Simulation summary

Crystal	Space group	Case	Method	D(E) averaged from about 0.4 eV below to about 0.4 eV above EF [states/eV per atom]
LaPt2Si2	P4/nmm	Ge substituting for Si (4-fold site), 25% Ge	r²SCAN	0.465
NbSiC₂	P3m1	Ga_{Si} center (site 1 of 3), 1 out of 9	AM05	0.357